DFT results

Task: estimate the r2SCAN and HSE06 result for Ba$_3$Ir$_2$O$_9$ (space group No. 167).
Answer: ε$_s$ 16.8

Task: estimate the r2SCAN result for CuAlSnSe$_4$ (space group No. 82).
Answer: powder d$_{eff}$ 70.0 pm/V, largest nonlinear optical coefficient d with fundamental and second harmonic polarised in the same direction 95.6 pm/V and Miller's delta 0.184 pm/V

Task: estimate the r2SCAN + spin-orbit coupling result for holes in bismuth copper oxysulfide (space group No. 129) (remark: The undoped crystal's own electrons and holes change the coefficient by 10 μV/K or more up to 10¹⁹ per cm³ at 600 K and up to 10²⁰ at 900 K, and the second set's often at heavier doping and lower temperature too. Those values, of which some even have their sign reversed, hang on the gap, and on giving electrons and holes the same relaxation time. r2SCAN usually makes a gap too narrow. HSE06 gives these bands a gap of 0.97 eV).
Answer: 300 K Seebeck coefficient when doped to 1e+18 carriers per cubic centimeter 651 uV/K, 300 K Seebeck coefficient when doped to 1e+19 carriers per cubic centimeter 456 uV/K, 300 K Seebeck coefficient when doped to 1e+20 carriers per cubic centimeter 265 uV/K and 300 K Seebeck coefficient when doped to 1e+21 carriers per cubic centimeter 113 uV/K

Q: What does PBEsol + spin-orbit coupling give for Hf$_2$TiN (space group No. 71)?
A: The plasma frequency along the a axis is 4.6 eV, the ω$_p$ (E ∥ b) is 3.0 eV and the Drude plasma energy ħω_p in the c direction is 3.1 eV.

Task: estimate the r2SCAN result for Gd2S3-type Sc2O3 (space group Pnma).
Answer: α$_e$ 2.04, electron polaron binding energy 158 meV, electron polaron effective mass 1.3 mₑ and effective LO phonon energy ħω_LO 75 meV

Q: What does r2SCAN give for Dy2SnS5 (space group Pbam)?
A: The phonon contribution to the Helmholtz free energy (T = 50 K) is 36 meV/atom, the phonon contribution to the Helmholtz free energy (T = 100 K) is 32 meV/atom, the phonon contribution to the Helmholtz free energy (T = 200 K) is 16 meV/atom, the phonon contribution to the Helmholtz free energy (T = 298 K) is -11 meV/atom, the phonon contribution to the Helmholtz free energy (T = 600 K) is -137 meV/atom and the phonon contribution to the Helmholtz free energy (T = 1000 K) is -361 meV/atom.

Task: estimate the r2SCAN+rVV10 and r2SCAN result for sulfur (space group No. 154).
Answer: elastic stiffness C11 20.1 GPa, elastic stiffness C12 6.5 GPa, elastic stiffness C13 6.1 GPa, elastic stiffness C33 141 GPa, elastic stiffness C44 7.5 GPa and elastic stiffness C14 -3.5 GPa

Task: estimate the r2SCAN result for full-Heusler Fe$_2$NbAl (space group No. 225).
Answer: 1D u$_{rms}$(Fe) at 298 K 0.054 Å, 1D u$_{rms}$(Nb) at 298 K 0.050 Å and 1D u$_{rms}$(Al) at 298 K 0.060 Å